Th3As4 (I-43d), (411) surface by r2SCAN+rVV10 (remark: may be polar) → specific surface energy 1.48 J m-2
Sb (R-3m), (0001) surface plane by r2SCAN+D4 → work function Φ 4.06 eV; vs experimental value: Sb (amorphous): work function = 4.55 eV
Co₂NiPd (P4/mmm) by r2SCAN → formation energy 0.04 eV per atom
CsNa₂YAl₂V₈Si₁₄O₄₆ (P1) by r2SCAN+U+rVV10 → density 2.41 g cm⁻³, signed distance to the hull of all other phases (positive above) 81 meV per atom
Cd₄TlAs₃ (R-3m) by r2SCAN → shear modulus μ 21 GPa, Young modulus 54 GPa
Au₄S (Pm) by r2SCAN+rVV10 → average volume per atom 19.5 Å3/atom
InSnTe (R-3m) by r2SCAN+rVV10 (remark: without spin-orbit coupling) → calculated energy gap 0.09 eV
Ru₃Ge (P6₃/mmc) by r2SCAN → max. atomic moment 0.66 μ_B, saturation magnetic polarisation Js 0.44 T, magnitude of the spin polarization at the Fermi level 30 %, FM stabilisation energy against the most favourable competing order 27 meV per magnetic atom
Li₂Ti₃Sb₂Te₂ (P-3m1) by r2SCAN → average volume per atom 22.7 Å3/atom
GaC (P6/mmm) by r2SCAN+rVV10 → net magnetic moment μ 0.00 μB per atom
Ta₃Mn₃C (I4₁md) by r2SCAN → formation energy -0.32 eV per atom
V₆InSn (Pmma) by r2SCAN → max. atomic moment 1.64 μ_B, saturation magnetic polarisation Js 0.00 T, magnitude of the spin polarization at the Fermi level 0.00 %
Au₅VO₄ (I-4m2) by r2SCAN+U → density 11.85 g cm⁻³, signed distance to the hull of all other phases (positive above) 285 meV per atom, DOS at the Fermi level 0.28 per eV per atom
MnCoGe₄ (I4/m) by r2SCAN → average volume per atom 15.1 Å3/atom
Ti₃NbO₈ (P2/m) by r2SCAN → formation energy -3.18 eV per atom
BiCu3SnS4 (P3) by r2SCAN+rVV10 → average volume per atom 21.0 Å3/atom